| Compound | Symmetry | Method | Result |
|---|---|---|---|
| Tc6Rb4S13 | C2/c, monoclinic | r²SCAN | mh* at 7° from [10−1] 1.1 m_e; mh* (25° from a*) 6.2 m_e; effective mass of holes in the b direction 6.7 m_e |
| Nb12InGa3 | Pmmm | r²SCAN | CIE 1976 lightness 81; CIELAB a* (+ red, − green) 2; CIELAB yellow-blue coordinate b* 3; chroma (C*ab) 3 |
| MoNb3Ta4 | P4/mmm, tetragonal | r²SCAN | elastic tensor component C11 290 GPa; elastic tensor component C12 157 GPa; elastic tensor component C13 154 GPa; elastic tensor component C33 278 GPa; elastic tensor component C44 44.6 GPa; elastic tensor component C66 37.3 GPa |
| C14H12N2NiO2 | P2_1/c, monoclinic | r2SCAN+rVV10 | volume 9.2 Å^3/atom |
| MnV2Br6 | C2/m | r2SCAN+U+rVV10 | effective mass of holes in the b direction 3.2 m_e; effective mass of holes in the a direction 9.3 m_e |
| Cu2PtMg4 | R-3m, rhombohedral | r²SCAN | shear modulus 34.4 GPa; Young's modulus E 88.7 GPa; Poisson ratio (ν) 0.29; density 5.83 g/cm3; bulk modulus 70.0 GPa; universal elastic anisotropy index 0.20 |
| Na2MnSnSe4 | I-4 | HSE06 | theoretical smallest direct gap 2.21 eV; theoretical band gap including spin-orbit coupling 2.19 eV |
| NbCe3O6Cl3 | P6_3/m, hexagonal | r2SCAN+U | elastic tensor component C11 162 GPa; elastic tensor component C12 73.1 GPa; elastic tensor component C13 50.8 GPa; elastic tensor component C33 235 GPa; elastic tensor component C44 48.1 GPa |
| ZnSr2Si2 | C2/m, monoclinic | r²SCAN | mean atoms-in-molecules (AIM) charge on Sr 1.34 e; mean atoms-in-molecules (AIM) charge on Zn -0.36 e; mean atoms-in-molecules (AIM) charge on Si -1.16 e |
| BiLiBr4 | C2/m, monoclinic | r2SCAN+rVV10 shifted to the HSE06 gap | direct absorption edge (α = 1 μm⁻¹) 3.28 eV; theoretical onset–gap separation (E_onset − E_gap) 0.26 eV; direct absorption edge (α = 10 μm⁻¹) 3.77 eV; 589 nm absorption coefficient due to k-conserving transitions 0.00 per μm; ideal PCE at 0.5 μm absorber thickness (direct transitions only) 2.3 % |
| ZnPd3Ba3 | Cmcm, orthorhombic | r²SCAN | unscreened Drude ħω_p 2.34 eV; minimum principal-axis bare plasma energy ħω_p,min 2.12 eV; lowest volume plasmon energy Ep 6.83 eV; localized surface plasmon resonance quality factor −ε1/ε2 at 633 nm 0.06; fraction of incident sunlight absorbed by an opaque specimen 48 %; visible light transmittance of a 10 nm film 38 % |
| Zn2Cu7Y3 | R-3m, rhombohedral | r²SCAN | heat of formation -0.23 eV per atom |